First-principles data

- monoclinic ZrO2 (P21/c), La on Zr's site next to Ti on Zr's site, charge -1, atom: Ti with 6 O at 1.81 to 2.16 Å, part of the defect: r2SCAN meta-GGA Bader charge of Ti (ground state) 2.31 e
- Al2Pt (Fm-3m), Ti dopant on a Pt site (Ti_Pt): r2SCAN meta-GGA Bader charge of Ti 0.51 e, magnetic moment of Ti 0 μB, relaxation volume 5.9 Å³, shortest Ti-Al distance 2.64 Å
- clean Mo(110), Ti atom (bonded to 4 I, and to 4 Mo of the surface) of intact adsorbed TiI4, coverage 0.89 per nm²: r2SCAN on r2SCAN+rVV10 geometries (remark: partly dissociated, with a bond stretched by over 18%; at best metastable, as a reacted form is lower) Bader charge of Ti (ground state) 1.14 e, Bader charge of Ti (with the core hole, counting its charge) 0.77 e, adsorbate's gain of Bader electrons with the core hole (which overstates the charge transfer) 1.26
- Si(100)-(2×1), with one OH and one H on each dimer, and every OH on the same side of the row, Ti atom (bonded to 4 Br, and to O of the surface) of intact adsorbed TiBr4, coverage 0.85 per nm²: r2SCAN on r2SCAN+rVV10 geometries (remark: the surface is metastable, as it has a lower form) Bader charge of Ti (ground state) 1.90 e
- hafnon (HfO4Si), Ti-vacancy pair (Ti_Hf–V_Hf), charge 0, atom: Ti with 7 O at 1.84 to 2.18 Å, part of the defect: r2SCAN meta-GGA Bader charge of Ti (ground state) 2.38 e
- clean TiN(100) slab, surface Ti atom (bonded to 5 N, and to C of the adsorbate; 0.1 Å below the adsorbate-free surface's top heavy atom) beside intact adsorbed CH2, coverage 0.86 per nm²: r2SCAN on r2SCAN+rVV10 geometries Bader charge of Ti (ground state) 1.84 e, Bader charge of Ti (with the core hole, counting its charge) 1.47 e
- ordered Hf0.5Zr0.5O2 (Pc), N-Ti pair (N_O–Ti_Hf), polar orthorhombic phase, Hf and Zr in alternate (001) planes, charge -1, on the O site with 2 Hf at 2.12 to 2.24 Å and 2 Zr at 2.15 to 2.26 Å, atom: Ti with 1 N at 1.90 Å and 6 O at 1.95 to 2.36 Å, part of the defect: r2SCAN meta-GGA Bader charge of Ti (ground state) 2.25 e
- clean C54-TiSi2(001), surface Ti atom (bonded to 8 Si, and to S of the adsorbate; level with the adsorbate-free surface's top heavy atom) beside intact adsorbed COS, coverage 0.64 per nm²: r2SCAN on r2SCAN+rVV10 geometries (remark: the thin slab distorts; the surface is metastable, as it has a lower form; partly dissociated, with a bond stretched by over 18%) Bader charge of Ti (ground state) 1.28 e, Bader charge of Ti (with the core hole, counting its charge) 0.87 e